Calculated properties

Within r2SCAN+rVV10, YZrSb2 (space group R-3m) is found to have an interband part of Im ε(ω) at a photon energy of 3 eV of 12 and an interband part of Im ε(ω) at a photon energy of 5 eV of 9.4.
Rb2SnI6O18 (space group R-3, rhombohedral) was studied in r2SCAN, where its K/G equals 1.27, its longitudinal wave speed c_L equals 3.34 km s⁻¹, its transverse speed of sound equals 2.07 km s⁻¹, its Debye-averaged speed of sound equals 2.29 km s⁻¹, its Debye temperature θ_D equals 268 K and its amorphous limit of the lattice thermal conductivity equals 0.65 W/(m·K).
Within r2SCAN, Ni4MnV (space group C2/m, monoclinic) is found to have an average Bader volume of V of 9.6 Å^3, an average Bader volume of Mn of 10.5 Å^3 and an average Bader volume of Ni of 11.8 Å^3.
Sr3Ba2Sb3 (space group P63/mcm, hexagonal) was studied in r2SCAN+rVV10, where its d_NN(Sr–Sb) equals 3.30 Å and its d_NN(Ba–Sb) equals 3.58 Å.
AgPtSr2 (space group Amm2, orthorhombic) was studied in r2SCAN, where its E_f equals -0.6 eV per atom.
Within r2SCAN, Mo2W (space group P-3m1, trigonal) is found to have an interband part of Im ε(ω) at a photon energy of 3 eV of 24 and an interband part of Im ε(ω) at a photon energy of 5 eV of 29.
Ga3InAu4Sr2 (space group P-4m2, tetragonal) was studied in r2SCAN, where its average Bader volume of Sr equals 19.2 Å^3, its average Bader volume of Au equals 27.5 Å^3, its average Bader volume of In equals 21.4 Å^3 and its average Bader volume of Ga equals 17.4 Å^3.
Ni6Sc12Si (space group Im-3, cubic) was studied in r2SCAN, where its g(E_F) equals 1.17 per eV per atom.